DFT results

| compound | system | method | remark | initial-state chemical shift of the Zn 1s binding energy from its mean in the defect-free film [eV] | change in the atom's initial-state Zn 1s binding energy on introducing the defect [eV] |
|---|---|---|---|---|---|
| amorphous GaZnO_x (Ga/Zn = 1/2) | Zn atom (bonded to 4 O; 2.58 Å from the defect) at interstitial H (charge -1; as a hydroxyl; nearest metals Zn at 2.2 Å, Zn at 2.4 Å, Zn at 2.4 Å, Zn at 2.5 Å and Zn at 2.6 Å) | DFT-r2SCAN | not checked against measurements; a learned potential made the glass; metals trap two of the electrons, and in HSE06 such forms are almost never as stable as charge +1; includes a lasting rearrangement of the glass; without the cell's charged background, about 0.2 eV higher per unit of positive charge; with the core hole its sign may differ | -0.25 | -0.08 |